Computed values

| Compound | Symmetry | Case | Functional | Remark | Result |
|---|---|---|---|---|---|
| Al4S4TeSe | Cm | - | r²SCAN+D3(BJ) | - | a-axis length 20.63 Å; b 3.615 Å; unit-cell parameter c 6.068 Å; density 3.259 g/cc; average nearest-neighbor distance 2.317 Å; lattice angle β of the conventional cell 94.26 ° |
| monoclinic AgInTe2O8 | No. 12 | (001)-plane biaxial strain: +1.5% | PET-MAD-S 1.6 (machine-learned potential) | doubtful: it relaxed to a cell whose proportions differ from the given one's by over 8% | atomic volume 16.2 Å3/atom |
| monoclinic AlBiSe | No. 11 | +2.4% [010] uniaxial strain, lateral dimensions fixed | rVV10 | - | theoretical smallest direct gap 0.660 eV |
| CdPb2Se3 | P-3m1 | - | HISS+SOC | - | m_e* 0.16 mₑ |